Within r2SCAN+U, Bi2MnTiO6 [P1] is found to have a formation energy of -2.08 eV per atom.